Simulation summary

When ordered Mg0.25Cd0.75S0.75Se0.25 (space group Cm) is calculated with r2SCAN+D3(BJ), the hole effective mass (harmonic mean over directions) is 0.472 mₑ.
When LaScAuSi2 (space group I-4m2) is calculated with DFT (PBEsol), the electron-phonon resistivity at 300 K is 61.9 μΩ·cm.